We ran r2SCAN meta-GGA on a neutral Sb monovacancy (next to 3 Al and 1 Ga) in Ga2AlSb3 (P3m1, No. 156) (24 atoms per supercell) and found that its calculated E_gap (HOMO-LUMO) is 0.000 eV.
When Hg3Zn2CdS3Se3 (P31m, No. 157) is calculated with DFT (PBEsol), the calculated E_gap (HOMO-LUMO) is 0.116 eV.
We ran HSE06 hybrid DFT on Al6C3N2 (R-3m, No. 166) and found that its calculated E_gap (HOMO-LUMO) is 0.242 eV.
When Hg4SeTe3 (R3m) is calculated with DFT (PBE), the calculated E_gap (HOMO-LUMO) is 0.000 eV.
We ran B3LYP on a neutral Ge vacancy (next to 3 Ge and 1 Sn) in SnGe3 (P63mc) (32-atom cell) (remark: doubtful: the moment doesn't fit the electron count, so bands are partly filled on this k-mesh) and found that its calculated E_gap (HOMO-LUMO) is 0.000 eV, its net spin magnetic moment per cell is 0.500 μ_B and its maximum site-projected spin moment is 0.069 μ_B.
We ran WC on a neutral Si monovacancy (site 3 of 8) in ordered Ge0.2Si0.8 (R3m, No. 160) (30 atoms per supercell) and found that its calculated E_gap (HOMO-LUMO) is 0.000 eV.
When a neutral In monovacancy (site 1 of 3) in ordered In0.5Ga0.5As (P3m1, No. 156) (48 atoms per supercell) is calculated with revPBE+D3(BJ), the calculated E_gap (HOMO-LUMO) is 0.000 eV.
When a neutral Se-on-W antisite defect (next to 5 Se and 1 Te) in W2Mo2Se7Te (Pm, No. 6) (24 atoms per supercell) is calculated with PBE+D3(BJ), the calculated E_gap (HOMO-LUMO) is 0.000 eV.
When Zn on the Al site (site 3 of 3) in ordered In0.5Al0.5Se (Cm, No. 8) (16.7% Zn-doped) is calculated with r2SCAN+D4, the calculated E_gap (HOMO-LUMO) is 0.128 eV.
When a neutral Sb vacancy (site 1 of 3) in BiSb3Se3Te3 (Cm) (30-atom cell) is calculated with DFT-LDA, the calculated E_gap (HOMO-LUMO) is 0.000 eV.
We ran AM05 on ordered Si0.0625Ge0.9375 (P3m1, No. 156) and found that its calculated E_gap (HOMO-LUMO) is 0.000 eV.
When Nb8As5P2Se (P1) (close pair) is calculated with DFT (PBE), the calculated E_gap (HOMO-LUMO) is 0.000 eV.
We ran DFT (PBEsol) on Zn on the Ga site (site 2 of 5) in InGa5As6 (P3m1, No. 156) (site fraction 1/20) and found that its calculated E_gap (HOMO-LUMO) is 0.000 eV.
When InSb (I-4m2, No. 119) (ε_biaxial = +1%, strain plane (001)) is calculated with DFT-LDA, the calculated E_gap (HOMO-LUMO) is 0.053 eV.
We ran DFT (PBE) on Al on the Si site (site 3 of 4) in ordered Si0.5Ge0.5 (P1, No. 1) (site fraction 1/16) and found that its calculated E_gap (HOMO-LUMO) is 0.000 eV.
We ran r2SCAN meta-GGA on Ge substituting for Sb in In3P2Sb (P3m1) (1 in 4) (remark: doubtful: the moment doesn't fit the electron count, so bands are partly filled on this k-mesh) and found that its calculated E_gap (HOMO-LUMO) is 0.000 eV.